Crystal  Symmetry  Functional  Remark  Density [g/cm³]  lab value
Tl4SnS3  P4/ncc, tetragonal  r2SCAN+rVV10  -  7.89  density 7.84 g/cm³ (tetragonal)
K3NpO2F5  I4_1/amd, tetragonal  r2SCAN  -  4.21  -
Ba2Pd4AgBi3  P-4m2, tetragonal  r2SCAN+rVV10  -  9.53  -
Ag3PSe4  P-43n, cubic  r2SCAN  -  5.82  -
SrSnO2  Pmmn, orthorhombic  r2SCAN+rVV10  elastically unstable  4.82  -
Pb7Fe7F34  P-1, triclinic  r2SCAN+U  -  6.04  -
Ti2Cr3Fe  R-3m, rhombohedral  r2SCAN  -  6.37  -
C12H18AgN5O3S  Pmn2_1, orthorhombic  r2SCAN+rVV10  -  1.96  -
CeHBr2  R3m  r2SCAN+rVV10  -  5.07  -
Sr2MgWN4  Pmmn  r2SCAN  elastically unstable  5.61  -
Rh(NH3)3Cl3  P21/m  r2SCAN+rVV10  -  2.54  -
PuRh2Si2  I4/mmm, tetragonal  r2SCAN  -  10.1  -
Ba3Sr2Ca  Cmmm, orthorhombic  r2SCAN  -  2.97  -
FeP4O12  C2/c, monoclinic  r2SCAN+U  -  2.75  -
RbFeF4  P4/mbm  r2SCAN+U  -  3.89  -
Yb2ScNbO6  Fm-3m, cubic  r2SCAN  -  7.52  -